Computed values

Q: What does r2SCAN+U give for Ba2CrWO6 in I4/mmm?
A: The u_rms,∥c(Ba, 298 K) is 0.090 Å, the root-mean-square displacement of barium perpendicular to the c axis at 298 K is 0.078 Å, the u_rms,∥c(Cr, 298 K) is 0.093 Å, the root-mean-square displacement of chromium perpendicular to the c axis at 298 K is 0.059 Å, the u_rms,∥c(W, 298 K) is 0.062 Å and the root-mean-square displacement of tungsten perpendicular to the c axis at 298 K is 0.055 Å.

Task: estimate the r2SCAN+U result for double perovskite Ca2CrSbO6.
Answer: rms displacement u_rms of Ca along [100] at T = 298 K 0.076 Å, √⟨u_b²⟩ of Ca at 298 K 0.076 Å, u_rms,∥c(Ca, 298 K) 0.078 Å, rms displacement u_rms of Cr along [100] at T = 298 K 0.054 Å, √⟨u_b²⟩ of Cr at 298 K 0.054 Å and u_rms,∥c(Cr, 298 K) 0.053 Å

Q: What does r2SCAN+U give for Sc3CrO6 in R-3?
A: The u_rms,∥c(Sc, 298 K) is 0.062 Å, the root-mean-square displacement of scandium perpendicular to the c axis at 298 K is 0.059 Å, the u_rms,∥c(Cr, 298 K) is 0.057 Å, the root-mean-square displacement of chromium perpendicular to the c axis at 298 K is 0.054 Å, the u_rms,∥c(O, 298 K) is 0.072 Å and the root-mean-square displacement of oxygen perpendicular to the c axis at 298 K is 0.068 Å.

Q: What does r²SCAN give for GdCuO3 in Pnma?
A: The rms displacement u_rms of O along [100] at T = 298 K is 0.090 Å, the √⟨u_b²⟩ of O at 298 K is 0.072 Å and the u_rms,∥c(O, 298 K) is 0.075 Å.

Task: estimate the r2SCAN+U result for Ba2Co(OH)6 in P21/c.
Answer: rms displacement u_rms of O along [100] at T = 298 K 0.125 Å, √⟨u_b²⟩ of O at 298 K 0.124 Å, u_rms,∥c(O, 298 K) 0.118 Å, rms displacement u_rms of H along [100] at T = 298 K 0.173 Å, √⟨u_b²⟩ of H at 298 K 0.183 Å and u_rms,∥c(H, 298 K) 0.167 Å

Q: What does r²SCAN give for WSb2O6 in P21?
A: The rms displacement u_rms of O along [100] at T = 298 K is 0.094 Å, the √⟨u_b²⟩ of O at 298 K is 0.112 Å and the u_rms,∥c(O, 298 K) is 0.094 Å.

Q: What does r²SCAN give for Li2CdSiO4 in Pnma?
A: The rms displacement u_rms of Li along [100] at T = 298 K is 0.101 Å, the √⟨u_b²⟩ of Li at 298 K is 0.105 Å, the u_rms,∥c(Li, 298 K) is 0.105 Å, the rms displacement u_rms of Cd along [100] at T = 298 K is 0.108 Å, the √⟨u_b²⟩ of Cd at 298 K is 0.080 Å and the u_rms,∥c(Cd, 298 K) is 0.094 Å.

Task: estimate the r²SCAN result for Ca4RhO6 in R-3c.
Answer: u_rms,∥c(Ca, 298 K) 0.075 Å, root-mean-square displacement of calcium perpendicular to the c axis at 298 K 0.083 Å, u_rms,∥c(Rh, 298 K) 0.053 Å, root-mean-square displacement of rhodium perpendicular to the c axis at 298 K 0.060 Å, u_rms,∥c(O, 298 K) 0.076 Å and root-mean-square displacement of oxygen perpendicular to the c axis at 298 K 0.089 Å

Q: What does r2SCAN+rVV10 give for Cu2CrS4 in I-42m?
A: The u_rms,∥c(Cu, 298 K) is 0.146 Å, the root-mean-square displacement of copper perpendicular to the c axis at 298 K is 0.104 Å, the u_rms,∥c(Cr, 298 K) is 0.106 Å, the root-mean-square displacement of chromium perpendicular to the c axis at 298 K is 0.080 Å, the u_rms,∥c(S, 298 K) is 0.126 Å and the root-mean-square displacement of sulfur perpendicular to the c axis at 298 K is 0.106 Å.

Task: estimate the r2SCAN+U result for EuFeTeO6 in P-31c.
Answer: u_rms,∥c(Eu, 298 K) 0.066 Å, root-mean-square displacement of europium perpendicular to the c axis at 298 K 0.078 Å, u_rms,∥c(Fe, 298 K) 0.087 Å, root-mean-square displacement of iron perpendicular to the c axis at 298 K 0.063 Å, u_rms,∥c(Te, 298 K) 0.067 Å and root-mean-square displacement of tellurium perpendicular to the c axis at 298 K 0.057 Å

Q: What does r²SCAN give for LiCaAs in Pnma?
A: The rms displacement u_rms of As along [100] at T = 298 K is 0.088 Å, the √⟨u_b²⟩ of As at 298 K is 0.083 Å and the u_rms,∥c(As, 298 K) is 0.095 Å.

Task: estimate the r2SCAN+U+rVV10 result for CrSiF6·4H2O in P21/c.
Answer: rms displacement u_rms of F along [100] at T = 298 K 0.161 Å, √⟨u_b²⟩ of F at 298 K 0.139 Å and u_rms,∥c(F, 298 K) 0.143 Å

Q: What does r²SCAN give for Sr2(O2)F2 in C2/m?
A: The rms displacement u_rms of F along [100] at T = 298 K is 0.122 Å, the √⟨u_b²⟩ of F at 298 K is 0.099 Å and the u_rms,∥c(F, 298 K) is 0.099 Å.

Task: estimate the r2SCAN+rVV10 result for Ba3Mg2Cu2Sb4 in P-3m1.
Answer: u_rms,∥c(Sb, 298 K) 0.101 Å and root-mean-square displacement of antimony perpendicular to the c axis at 298 K 0.091 Å

Task: estimate the r2SCAN+U result for Sr6FeIr2O12 in C2/m.
Answer: rms displacement u_rms of Ir along [100] at T = 298 K 0.049 Å, √⟨u_b²⟩ of Ir at 298 K 0.050 Å, u_rms,∥c(Ir, 298 K) 0.056 Å, rms displacement u_rms of O along [100] at T = 298 K 0.097 Å, √⟨u_b²⟩ of O at 298 K 0.097 Å and u_rms,∥c(O, 298 K) 0.092 Å

Task: estimate the r²SCAN result for Bi6SeO12 in R-3.
Answer: u_rms,∥c(Bi, 298 K) 0.088 Å, root-mean-square displacement of bismuth perpendicular to the c axis at 298 K 0.095 Å, u_rms,∥c(Se, 298 K) 0.067 Å, root-mean-square displacement of selenium perpendicular to the c axis at 298 K 0.102 Å, u_rms,∥c(O, 298 K) 0.100 Å and root-mean-square displacement of oxygen perpendicular to the c axis at 298 K 0.126 Å